Computed values

formula	case	functional	remark	ETS (vs. free gas + empty glass) [eV]
vitreous Hf2Si2O5N2	reaction Hf-N + H2 → Hf-H + H-N of one molecule with one Hf-N bond, arithmetic mean across 3 typical bonds	PBE0-D3(BJ) on r2SCAN+rVV10 geometries	barely checked against measurements; a learned potential made the glass; probably about 0.2 eV too low, to judge by coupled cluster on molecules; the search is unsure in glasses with a metal; at some sites the attacked bond doesn't fully break; at some sites the product is barely a minimum; at some sites a higher saddle may lie on the way; at some sites it includes a lasting rearrangement of the glass	1.92